Calculations on TiCrP (space group P-62m) with r²SCAN yield an interband part of Im ε(ω) at a photon energy of 0.5 eV of 52, an interband part of Im ε(ω) at a photon energy of 0.75 eV of 26, an interband part of Im ε(ω) at a photon energy of 1 eV of 24, an interband part of Im ε(ω) at a photon energy of 1.25 eV of 29, an interband part of Im ε(ω) at a photon energy of 1.5 eV of 39 and an interband part of Im ε(ω) at a photon energy of 2 eV of 31. Calculations on tetragonal V3Ru2Rh (space group P4/mmm) with r²SCAN yield an interband part of Im ε(ω) at a photon energy of 3 eV of 31 and an interband part of Im ε(ω) at a photon energy of 5 eV of 12. With r²SCAN, we obtain for rhombohedral Mn2Ru4GaGe (space group R-3m) an interband part of Im ε(ω) at a photon energy of 3 eV of 21 and an interband part of Im ε(ω) at a photon energy of 5 eV of 7.7. Calculations on rhombohedral TiMoC2 (space group R-3m) with r²SCAN yield an interband part of Im ε(ω) at a photon energy of 3 eV of 22 and an interband part of Im ε(ω) at a photon energy of 5 eV of 12. With r²SCAN, we obtain for Li2LaTa2O7 (space group I4/mmm) an interband part of Im ε(ω) at a photon energy of 3 eV of 0.09 and an interband part of Im ε(ω) at a photon energy of 5 eV of 0.20. Calculations on tetragonal Ni2AlSi (space group P4/mmm) with r²SCAN yield an interband part of Im ε(ω) at a photon energy of 0.5 eV of 13, an interband part of Im ε(ω) at a photon energy of 0.75 eV of 17, an interband part of Im ε(ω) at a photon energy of 1 eV of 16, an interband part of Im ε(ω) at a photon energy of 1.25 eV of 12, an interband part of Im ε(ω) at a photon energy of 1.5 eV of 12 and an interband part of Im ε(ω) at a photon energy of 2 eV of 19. Calculations on monoclinic Ti4GeSi3 (space group P2_1/m) with r²SCAN yield an interband part of Im ε(ω) at a photon energy of 3 eV of 12 and an interband part of Im ε(ω) at a photon energy of 5 eV of 12. Calculations on tetragonal La2Pd4AgAl3 (space group P-4m2) with r²SCAN yield an interband part of Im ε(ω) at a photon energy of 3 eV of 6.9 and an interband part of Im ε(ω) at a photon energy of 5 eV of 5.7. With r²SCAN, we obtain for orthorhombic Pt2AuIn (space group Pmmm) an interband part of Im ε(ω) at a photon energy of 0.5 eV of 32, an interband part of Im ε(ω) at a photon energy of 0.75 eV of 33, an interband part of Im ε(ω) at a photon energy of 1 eV of 23, an interband part of Im ε(ω) at a photon energy of 1.25 eV of 22, an interband part of Im ε(ω) at a photon energy of 1.5 eV of 20 and an interband part of Im ε(ω) at a photon energy of 2 eV of 15. Calculations on tetragonal InGaSn (space group I4mm) with r²SCAN yield an interband part of Im ε(ω) at a photon energy of 0.5 eV of 225, an interband part of Im ε(ω) at a photon energy of 0.75 eV of 91, an interband part of Im ε(ω) at a photon energy of 1 eV of 64, an interband part of Im ε(ω) at a photon energy of 1.25 eV of 49, an interband part of Im ε(ω) at a photon energy of 1.5 eV of 40 and an interband part of Im ε(ω) at a photon energy of 2 eV of 18. With r²SCAN, we obtain for ψ-Au3In2 an interband part of Im ε(ω) at a photon energy of 0.5 eV of 62, an interband part of Im ε(ω) at a photon energy of 0.75 eV of 50, an interband part of Im ε(ω) at a photon energy of 1 eV of 31, an interband part of Im ε(ω) at a photon energy of 1.25 eV of 37, an interband part of Im ε(ω) at a photon energy of 1.5 eV of 32 and an interband part of Im ε(ω) at a photon energy of 2 eV of 17. Calculations on ScTiGa6 (space group P4/mmm) with r²SCAN yield an interband part of Im ε(ω) at a photon energy of 3 eV of 19 and an interband part of Im ε(ω) at a photon energy of 5 eV of 12. Calculations on hexagonal V4AuSiC2 (space group P-6m2) with r²SCAN yield an interband part of Im ε(ω) at a photon energy of 3 eV of 12 and an interband part of Im ε(ω) at a photon energy of 5 eV of 13. With r²SCAN, we obtain for orthorhombic Ta3V3B4 (space group Amm2) an interband part of Im ε(ω) at a photon energy of 0.5 eV of 46, an interband part of Im ε(ω) at a photon energy of 0.75 eV of 42, an interband part of Im ε(ω) at a photon energy of 1 eV of 41, an interband part of Im ε(ω) at a photon energy of 1.25 eV of 30, an interband part of Im ε(ω) at a photon energy of 1.5 eV of 27 and an interband part of Im ε(ω) at a photon energy of 2 eV of 22. With r²SCAN, we obtain for rhombohedral Y3ScIr8 (space group R3m) an interband part of Im ε(ω) at a photon energy of 3 eV of 13 and an interband part of Im ε(ω) at a photon energy of 5 eV of 7.3. With r²SCAN, we obtain for tetragonal DyCuAs2 (space group P4/nmm) an interband part of Im ε(ω) at a photon energy of 3 eV of 13 and an interband part of Im ε(ω) at a photon energy of 5 eV of 7.8. With r²SCAN, we obtain for tetragonal Co4Al (space group I4/m) an interband part of Im ε(ω) at a photon energy of 3 eV of 11 and an interband part of Im ε(ω) at a photon energy of 5 eV of 6.1. With r²SCAN, we obtain for rhombohedral Ba2Pt6SiAs (space group R-3m) an interband part of Im ε(ω) at a photon energy of 0.5 eV of 50, an interband part of Im ε(ω) at a photon energy of 0.75 eV of 40, an interband part of Im ε(ω) at a photon energy of 1 eV of 22, an interband part of Im ε(ω) at a photon energy of 1.25 eV of 14, an interband part of Im ε(ω) at a photon energy of 1.5 eV of 13 and an interband part of Im ε(ω) at a photon energy of 2 eV of 15. Calculations on fcc protactinium with r²SCAN yield an interband part of Im ε(ω) at a photon energy of 3 eV of 20 and an interband part of Im ε(ω) at a photon energy of 5 eV of 9.2. With r²SCAN, we obtain for monoclinic Pd8AlSi2 (space group C2/m) an interband part of Im ε(ω) at a photon energy of 3 eV of 11 and an interband part of Im ε(ω) at a photon energy of 5 eV of 5.7. Calculations on tetragonal La2RhAu3Ge4 (space group P-4m2) with r²SCAN yield an interband part of Im ε(ω) at a photon energy of 0.5 eV of 64, an interband part of Im ε(ω) at a photon energy of 0.75 eV of 38, an interband part of Im ε(ω) at a photon energy of 1 eV of 23, an interband part of Im ε(ω) at a photon energy of 1.25 eV of 19, an interband part of Im ε(ω) at a photon energy of 1.5 eV of 21 and an interband part of Im ε(ω) at a photon energy of 2 eV of 16. Calculations on orthorhombic ZrNb2Ge (space group Cmcm) with r²SCAN yield an interband part of Im ε(ω) at a photon energy of 0.5 eV of 81, an interband part of Im ε(ω) at a photon energy of 0.75 eV of 59, an interband part of Im ε(ω) at a photon energy of 1 eV of 42, an interband part of Im ε(ω) at a photon energy of 1.25 eV of 35, an interband part of Im ε(ω) at a photon energy of 1.5 eV of 33 and an interband part of Im ε(ω) at a photon energy of 2 eV of 22. With r²SCAN, we obtain for cubic ScWTcOs (space group F-43m) an interband part of Im ε(ω) at a photon energy of 0.5 eV of 27, an interband part of Im ε(ω) at a photon energy of 0.75 eV of 41, an interband part of Im ε(ω) at a photon energy of 1 eV of 38, an interband part of Im ε(ω) at a photon energy of 1.25 eV of 20, an interband part of Im ε(ω) at a photon energy of 1.5 eV of 19 and an interband part of Im ε(ω) at a photon energy of 2 eV of 35. Calculations on tetragonal FePd6Cu (space group P4/mmm) with r²SCAN yield an interband part of Im ε(ω) at a photon energy of 0.5 eV of 38, an interband part of Im ε(ω) at a photon energy of 0.75 eV of 48, an interband part of Im ε(ω) at a photon energy of 1 eV of 50, an interband part of Im ε(ω) at a photon energy of 1.25 eV of 46, an interband part of Im ε(ω) at a photon energy of 1.5 eV of 38 and an interband part of Im ε(ω) at a photon energy of 2 eV of 23. Calculations on orthorhombic Sr2Rh5Ge4 (space group Fmmm) with r²SCAN yield an interband part of Im ε(ω) at a photon energy of 0.5 eV of 56, an interband part of Im ε(ω) at a photon energy of 0.75 eV of 34, an interband part of Im ε(ω) at a photon energy of 1 eV of 28, an interband part of Im ε(ω) at a photon energy of 1.25 eV of 23, an interband part of Im ε(ω) at a photon energy of 1.5 eV of 15 and an interband part of Im ε(ω) at a photon energy of 2 eV of 12. With r²SCAN, we obtain for Ag3S2 (space group Fdd2) an interband part of Im ε(ω) at a photon energy of 0.5 eV of 7.8, an interband part of Im ε(ω) at a photon energy of 0.75 eV of 14, an interband part of Im ε(ω) at a photon energy of 1 eV of 8.1, an interband part of Im ε(ω) at a photon energy of 1.25 eV of 4.9, an interband part of Im ε(ω) at a photon energy of 1.5 eV of 4.9 and an interband part of Im ε(ω) at a photon energy of 2 eV of 4.4. With r²SCAN, we obtain for rhombohedral MgZr3Ni8 (space group R3m) an interband part of Im ε(ω) at a photon energy of 3 eV of 16 and an interband part of Im ε(ω) at a photon energy of 5 eV of 8.5. Calculations on hexagonal HoPt2In (space group P6_3/mmc) with r²SCAN yield an interband part of Im ε(ω) at a photon energy of 3 eV of 9.9 and an interband part of Im ε(ω) at a photon energy of 5 eV of 7.7. With r²SCAN, we obtain for V6AlGe (space group Pm-3) an interband part of Im ε(ω) at a photon energy of 0.5 eV of 84, an interband part of Im ε(ω) at a photon energy of 0.75 eV of 43, an interband part of Im ε(ω) at a photon energy of 1 eV of 40, an interband part of Im ε(ω) at a photon energy of 1.25 eV of 38, an interband part of Im ε(ω) at a photon energy of 1.5 eV of 35 and an interband part of Im ε(ω) at a photon energy of 2 eV of 31. Calculations on CaV2Al20 (space group Fd-3m) with r²SCAN yield an interband part of Im ε(ω) at a photon energy of 3 eV of 22 and an interband part of Im ε(ω) at a photon energy of 5 eV of 6.7. With r²SCAN, we obtain for tetragonal La2Ni4PdAs3 (space group P-4m2) an interband part of Im ε(ω) at a photon energy of 0.5 eV of 50, an interband part of Im ε(ω) at a photon energy of 0.75 eV of 24, an interband part of Im ε(ω) at a photon energy of 1 eV of 21, an interband part of Im ε(ω) at a photon energy of 1.25 eV of 20, an interband part of Im ε(ω) at a photon energy of 1.5 eV of 26 and an interband part of Im ε(ω) at a photon energy of 2 eV of 15. Calculations on orthorhombic BaCaZn2 (space group Amm2) with r²SCAN yield an interband part of Im ε(ω) at a photon energy of 3 eV of 5.4 and an interband part of Im ε(ω) at a photon energy of 5 eV of 2.9.